Computed values

We ran PBE on rhombohedral ordered In<sub>0.5</sub>Al<sub>1.5</sub>O<sub>3</sub> (#155) and found that its mean atomic volume is 10 Å3/atom.
We ran HSE06 on rhombohedral Sc<sub>2</sub>SbAsO<sub>6</sub> (#146) and found that its calculated smallest direct gap is 4.99 eV.